Calculated properties

Crystal & Symmetry & Case & Theory & Remark & Result \\
\hline
amorphous GaZnO_x (Ga/Zn = 1/2) & - & O atom (bonded to 1 Ga and 3 Zn; 2.51 Å from the defect) at an O vacancy (charge 0; the missing O was bonded to 1 Ga and 3 Zn; nearest metals Zn at 1.4 Å, Ga at 1.7 Å, Zn at 1.9 Å, Zn at 2.4 Å and Zn at 3.4 Å) & r2SCAN & not checked against measurements; a learned potential made the glass; with the core hole its sign may differ & initial-state oxygen 1s core-electron binding energy minus its mean value in the film without defects -0.03 eV; O 1s binding energy shift without final-state effects, relative to the same atom in the absence of the defect 0.17 eV \\
aqueous-phase water attack that cleaves the Si-C bond of a low-k carbon-doped oxide model (the Si(OH)$_{3}$-CH$_{3}$ cluster) & - & 4 further explicit waters, in pure water, an alternative to the lowest path found, dissociative path & DLPNO-CCSD(T)/CBS//B3LYP-D4 plus ωB97M-V/SMD solvation & this method missed its lab check; rough, as a constrained structure stands in for a saddle & ΔG‡ at 25 °C (maximum rise in G from the reactants or any prior minimum) 220.0 kJ mol⁻¹ \\
AlN & - & point defect Ag$_{\mathrm{Al}}$, charge -1, spin 1/2, about C3v symmetry, nucleus: Ag with 4 N at 2.14 to 2.18 Å, part of the defect, 2.14 Å from the atom with the most spin & r2SCAN on HSE06 geometries & transition-metal guests' couplings missed their lab check; the orbital term is left out, and may be large & ¹⁰⁷Ag isotropic hyperfine parameter A$_{iso}$ 62.7 MHz; (A$_{∥}$ − A$_{iso}$)/2 for ¹⁰⁷Ag -25.7 MHz \\
N on O's site with added H near the interface of amorphous Al2O3 on amorphous InGaZn4O7 & - & 0.3 Å into the amorphous Al2O3 from interface 1 & HSE06 & one site in one model; a metastable level; includes a wider rearrangement of the stack; an unsure charge correction; this method missed its lab check & +6/+5 trap level above the valence band edge of amorphous InGaZn$_{4}$O$_{7}$ 1.06 eV \\
otherwise H-terminated Si(001)-(2×1) & - & reaction Ge2H5* + H* → GeH2* + GeH4(g) (elimination from an adsorbed fragment; the group's GeH3 leaves with the other site's H, and its Ge atom bonds to that site) at the two atoms of one dimer (Ge-Ge2H5 and Ge-H), slab area 2.36 nm² per cell & RPBE//r2SCAN+rVV10 & not checked against measurements; other bonds change too & backward barrier, taken as the largest minimum-to-saddle rise 0.77 eV \\
intermediate of the gas-phase ligand exchange MoO2F2 + Al(N(CH3)2)3 → MoO2(N(CH3)2)F + Al(N(CH3)2)2F & - & singlet spin state, old bonds retained alongside the new & ωB97X-D3(BJ) & - & d(Mo–F) for the bond broken by the reaction 2.21 angstrom; Mayer bond order of the reaction's scissile Mo–F bond 0.29; d(Al–N) for the bond broken by the reaction 1.99 angstrom; Mayer bond order of the reaction's scissile Al–N bond 0.53; r(Mo–N) for the bond made in the reaction 2.08 angstrom; Mayer bond order of the Mo–N bond formed in the reaction 0.70 \\
4H-SiC & - & vanadium atom occupying a Si lattice site next to a Ge atom occupying a Si lattice site, 4H polytype, charge 0, spin 1/2, on the hexagonal site of Si and the quasi-cubic site of Si, about Cs symmetry, nucleus: V with 4 C at 1.95 to 1.98 Å, part of the defect and with the most spin & PBEsol on HSE06 geometries & - & atomic spin population (Voronoi partitioning) 0.902 electrons \\
single iridium atom in place of Si in the top plane of the Mo/Si-terminated tetragonal MoSi$_{2}$ (110) surface & - & - & rev-vdW-DF2 & this method missed its lab check on pure metals & E$_{f}$(Ir_Si) with respect to solid Ir and Si -0.15 eV; E$_{segr}$ from a like site at 4.5 Å depth to this site (negative if exothermic) -2.94 eV \\
quartz (SiO$_{2}$) & P3$_{2}$21 & Sn$_{\mathrm{Si}}$–S$_{\mathrm{O}}$, charge +1, spin 1/2, about C1 symmetry, nucleus: S with 1 Si at 2.17 Å and 1 Sn at 2.45 Å, part of the defect and with the most spin & r2SCAN on HSE06 geometries & the isotropic part lacks core polarization & isotropic ³³S hyperfine constant 50.6 MHz; b(³³S) [A∥ = a + 2b] 78.2 MHz \\
As2Se3 & C2/m & interstitial B, in the growth that favours it most, with chemical potentials relative to the elements of -0.27 eV for B & r2SCAN+rVV10 with HSE06 band edges & a lower state may be missing; not checked against measurements & E$_{form}$ at the VBM (q = -1) 2.01 eV \\
borosilicate glass with a 4:15 molar ratio of boron to silicon (model composition Si$_{30}$B$_{8}$O$_{72}$) & - & one He atom, at one cell's bottleneck, in a ring of 8 Si and 8 O atoms, centred 2.14 Å from the nearest atom of the undisturbed glass, closest contact He to O 2.36 Å & r2SCAN+rVV10 & the glass is a bond-switching model & jump length across the barrier 6.0 angstrom; net displacement of the most displaced host atom in the barrier-crossing event 0.1 angstrom; energy barrier for that single jump from its higher-energy side at coarser settings 0.21 eV; energy barrier for that single jump from its lower-energy side at coarser settings 0.25 eV \\
single O atom adsorbed on Ir(211) with 1.6 preadsorbed hexafluoroacetylacetonate ligands per nm² & - & 1.82 nm² cell, hfac: hexafluoroacetylacetonate & rev-vdW-DF2 & - & smallest bond length between O of the adsorbate and Ir of the surface 1.91 angstrom \\
single Ru adatom at a B step (with a triangular microfacet) of Ru(0001), with Ni in every third edge site & - & - & RPBE & the same calculation in r2SCAN+rVV10 missed its lab check on barriers; functionals disagree on its spin; the added element's arrangement is assumed & diffusion barrier for hops on the terrace above the step 0.673 eV; edge-diffusion activation barrier at the lower step edge (hop mechanism) 0.663 eV; hopping barrier for interlayer transport down the step, measured from the upper-edge site 0.558 eV; additional step-edge barrier for hopping down, taken as descent saddle energy minus terrace saddle energy 0.147 eV \\
NiSi & Pnma & point defect La$_{\mathrm{Si}}$ & r2SCAN & not checked against measurements; may not be converged with the cell's size & La impurity formation energy, referenced to bulk La and bulk Si 2.66 eV \\
fluorinated α-Al$_{2}$O$_{3}$(0001) with 15.3 F/nm² & - & ligand transfer F* + Si(CH3)3(OCH3) → OCH3* + SiF(CH3)3, which hands OCH3 to a top Al atom (originally bonded to 3 O and 3 F), 1.37 nm^2 surface supercell & r2SCAN+rVV10 & this method missed its lab check on barriers; a surface atom is also pulled from its site & activation barrier relative to the adsorbed state 2.55 eV; energy of the TS referenced to the separated reactants 2.13 eV; energy barrier of the back reaction from the adsorbed products 0.72 eV \\
aqueous cleavage of the Si-As bond of SiH2(OH)-AsH2 (a cluster model of arsenic-doped silicon) by F⁻ with NH4⁺ & - & 3 additional explicit water molecules, 1 M preassociated etchant, associative pathway & r2SCAN-D4/SMD//B3LYP-D4 & this method missed its lab check & Gibbs free energy of the reactant complex relative to the separated reactants at 25 °C 14.8 kJ mol⁻¹; Gibbs free energy of the first transition state (Si-F bond formation) relative to the separated reactants at 25 °C 38.5 kJ mol⁻¹; free-energy difference at 25 °C (first intermediate, an adduct, minus separated reactants) 29.2 kJ mol⁻¹; Gibbs energy at 25 °C of the second transition state, where the silicon–arsenic bond breaks, referenced to infinitely separated reactants 34.9 kJ mol⁻¹; relative Gibbs energy ΔG of INT2 (bond cleaved, incoming group bound to the central atom, 25 °C, separated reactants as zero) 19.7 kJ mol⁻¹; ΔG‡ for H transfer via TS3 measured from the separated reactants at 25 °C 14.8 kJ mol⁻¹ \\
Au & Fm$\bar{3}$m & tellurium on a gold site at a coherent twin boundary (CTB) on (111), ΔE = E(site) − E(bulk site) & RPBE on rescaled r2SCAN geometries (VASP) & not checked against measurements & site energy ΔE in a hexagonal (ABA) stacking environment, 0.0 Å from the central plane of the planar defect -0.052 eV; relative energy of the site with local cubic stacking at a distance of 2.4 Å from the middle of the fault -0.046 eV \\
NbSi2 & P6222 & free-standing 1.08 nm diameter [2-1-10] nanowire, 30 atoms per repeat, as Nb10Si20, 300 K, current along the wire & r2SCAN & not checked against measurements; partly reconstructed from the ideal cut; magnetic here, unlike the bulk, perhaps spuriously; functionals differ widely on its moments; its moments gain little, and may vanish with more k-points; very sensitive to the Fermi level & ballistic conductance at E − E$_{F}$ = -0.2 eV 3.04 G₀; ballistic conductance at E − E$_{F}$ = -0.1 eV 2.29 G₀; ballistic conductance at E − E$_{F}$ = +0.1 eV 3.55 G₀; ballistic conductance at E − E$_{F}$ = +0.2 eV 2.94 G₀ \\
amorphous GaZnO_x (Ga/Zn = 2/1) & - & 17 O atoms (those within 4 Å of the defect) at an O vacancy with one H 2.8 Å away (charge -1; as H on metal; the missing O was bonded to 2 Ga and 1 Zn; the metals nearest to the vacant site are Ga at 1.5 Å, Ga at 1.5 Å, Zn at 2.6 Å, Ga at 3.5 Å and Zn at 3.5 Å) & r2SCAN & not checked against measurements; a learned potential made the glass; metals trap two of the electrons; without the cell's charged background, about 0.2 eV higher per unit of positive charge & mean O 1s ΔBE (initial state, same atoms, defective minus defect-free) -0.23 eV \\
[Co(C$_{6}$H$_{5}$N$_{3}$)(H$_{2}$O)$_{5}$]3+ = [Co(C$_{6}$H$_{5}$N$_{3}$)(OH)(H$_{2}$O)$_{4}$]2+ + H+ (aqueous) & - & ligand, in any protonation state: benzotriazole & ωB97M-V/SMD//B3LYP-D4 with no outer waters and a literature proton hydration energy & this method missed its lab check; the method's mean absolute error on like measurements is 4.1 log units & ionisation constant pKa at 25 °C -4.8; standard reaction free energy ΔG° at 25 °C -27.6 kJ mol⁻¹ \\
Zr_Hf at the 180° domain wall on (010) in polar orthorhombic HfO$_{2}$ (space group Pca2_1) & - & tetragonal pattern not reversed, polar layers in register, biaxially strained -2% across the polar axis, charge 0, defect at (0, 0, 0) of the non-polar parent's unit cell, 52 Å² of wall per defect & PBEsol on r2SCAN+rVV10 geometries & not checked against measurements & binding energy of the defect to the domain wall, positive for attraction 0.033 eV; absolute value of the defect energy difference between the two domains 0.000 eV \\
Ga–O bond cleavage by F⁻ in the gallium silicate cluster model Ga(OH)$_{2}$(H$_{2}$O)-OSi(OH)$_{3}$ in aqueous solution & - & 3 additional explicit waters, etchant concentration 1 mol/L, via initial coordination of the entering group to the metal & PBE0-D3(BJ)/SMD//B3LYP-D4 & this method missed its lab check; the metal has fewer neighbors than in many solids, so may react far more easily than its film; the metal may hold too few waters; ωB97M-V's barriers on metals are below measured ones; forms with a further bridge, which can be much lower, were left out & log10 of the reaction rate per bond in 1/s from the Eyring equation at 25 °C with 1 M etchant 3.8 \\
the aqueous oxidation of the Si-Si bond of Si(OH)F-Si on an edge of a ten-atom cage cut from silicon and capped with H, as on a (100) face (a cluster model of silicon) by peracetic acid with HF & - & 3 further explicit waters, etchant at 1 mol/L, its parts already together, multistep oxidation & ωB97M-V/SMD//B3LYP-D4 & this method missed its lab check & contribution of the gas-phase electronic energy to Δ‡G at T = 25 °C 7.1 kJ mol⁻¹; solvation part of ΔG$_{act}$ (continuum model, T = 25 °C) 0.2 kJ mol⁻¹; zero-point component ΔE$_{ZPE}$ of the Gibbs activation energy at 25 °C -0.8 kJ mol⁻¹; thermal enthalpy component of the free energy barrier at 25 °C 2.2 kJ mol⁻¹; activation entropy term −TΔS‡ at 25 °C 52.5 kJ mol⁻¹ \\
non-crystalline Si$_{2}$N$_{2}$O & - & reaction Si-N + CH3OH → Si-OCH3 + H-N of one molecule with one Si-N bond, at one 1.73 Å bond picked for a low transition state, with the attacked Si bonded to 1 O and 3 N, and the leaving N to 3 Si at angles of 93° and 156° to the bond, at the transition state & r2SCAN+rVV10 & a learned potential made the glass; the attacked bond doesn't fully break; a higher saddle may lie on the way & imaginary-mode wavenumber with the rest of the host held rigid 533 cm⁻¹; r(Si_attacked–N_leaving) 1.99 angstrom; internuclear distance r between the attacked silicon and the oxygen of the attacking molecule 1.78 angstrom; distance between the attacking molecule's oxygen and the transferring hydrogen 1.23 angstrom; distance of the transferred hydrogen atom from the leaving nitrogen atom 1.23 angstrom \\
W on Si's site near the interface of pseudomorphic Si0.75Ge0.25 on Si(001) & - & 2.0 Å into the Si from interface 1, at a site bonded to 4 Si, Fermi level at the VBM of Si0.75Ge0.25, against bcc W and Si & HSE06 & one site in one model; a hybrid's energy for a metal is a doubtful reference; not checked against measurements & ΔE$_{f}$, charge state 0 3.83 eV; ΔE$_{f}$, charge state -1 4.63 eV \\
ordered Mg$_{0.75}$Cd$_{0.25}$Te & P$\bar{4}$3m & point defect Nb$_{\mathrm{Mg}}$, chemically ordered alloy & HSE06 & - & nearest-neighbour Nb–Te distance, charge state +2 2.69 angstrom; Nb dopant offset from the lattice site at q = +2 0.01 angstrom; nearest-neighbour Nb–Te distance, charge state +1 2.75 angstrom; Nb dopant offset from the lattice site at q = +1 0.01 angstrom; nearest-neighbour Nb–Te distance, charge state 0 2.80 angstrom; Nb dopant offset from the lattice site at q = 0 0.15 angstrom \\
Ni(tmeda)Cl$_{2}$* + AlI$_{3}$* → Ni(tmeda)Cl* + AlClI$_{3}$* over Al-terminated Ni$_{2}$Al$_{3}$(10$\bar{1}$1) & - & tmeda: tetramethylethylenediamine & harmonic transition-state theory on rev-vdW-DF2 & this method missed its lab check on barriers; further bonds break past the saddle & log10 of the forward rate constant in s⁻¹ at 200 °C, per site at unit coverages 9.8; log10 of the forward rate constant in s⁻¹ at 300 °C, per site at unit coverages 10.3; log10 of the forward rate constant in s⁻¹ at 400 °C, per site at unit coverages 10.7 \\
a shorted capacitor of wurtzite Al0.67Sc0.33N (0001) between Ti-ended TiN(111) electrodes & - & 8 cation planes thick, ordered alloy with zigzag chains of the rarer cation, rock-salt TiN strained to fit the film, abrupt single-domain model, with Mo in place of the metal of the electrode's first plane at its top interface, polarized away from the top interface & r2SCAN+rVV10 & not checked against measurements; the electrode is strained by up to 5.6%; an electrode reconstructed & out-of-plane electric field in the film (negative when opposite to the polarization) 4.7 MV/cm \\
gas-phase reaction CF2C(OH)CHC(CF3)OH → CF2CCHC(CF3)O + H2O & - & - & transition-state theory on ωB97M(2)//PBE0-D3(BJ) with Lindemann falloff & the same calculation in ωB97M-V missed its lab check on main-group rates & log10 of the first-order rate constant in s⁻¹ at 300 °C under 100 Pa of N$_{2}$ -3.6 \\
bare Rh(111) & - & ordered monolayer of the amine C12H27N (R-NH2 → RNH2*, R = dodecyl), 5.36 molecules per nm², 1 per cell & BEEF-vdW on rev-vdW-DF2 geometries & this kind of calculation missed its lab check; such changes were mostly too negative & work function difference (coated minus uncoated) -3.29 eV \\
MoP & P$\bar{6}$m2 & K diffusing by the vacancy mechanism, substituting for Mo, as a complex with a vacant Mo site & PBEsol on r2SCAN geometries & not checked against measurements; a structure wasn't relaxed in its final electronic state & E$_{b}$(solute–vacancy), with E$_{b}$ > 0 for attraction 0.39 eV \\
Pd$_{2}$Al$_{3}$ & P$\bar{3}$m1 & freestanding 0.84-nm-thick (11$\bar{2}$0)-oriented thin film, at 300 K, for charge transport in the [1$\bar{1}$00] direction in a slab of 4 atomic planes & PBEsol + non-self-consistent spin-orbit coupling on rescaled r2SCAN geometries & not checked against measurements & Sharvin conductance per unit width 6.19 G₀/nm; ballistic conductance normalised to cross-sectional area 0.569 ×10¹⁵ S/m²; per-area ballistic conductance ratio (G/A)/(G/A)_bulk 1.01; conductivity relative to bulk at the same constant relaxation time 0.620 \\